ordered Ga₀.₅Al₀.₅Sb (R3m), gap: own, wavelength: 589, thickness: 500; r²SCAN with independent particles and HSEsol's gap, where absorption reaches 1 per μm; photon energy at which absorption reaches 1 per μm: 1.14 eV
BaCa₂MgSi₂O₈ (P-3), gap: HSE06, wavelength: 193, thickness: 500; r²SCAN with independent particles and HSE06's gap, where absorption reaches 1 per μm (remark: by direct transitions alone, 0.17 eV above the indirect gap); photon energy at which absorption reaches 1 per μm: 7.10 eV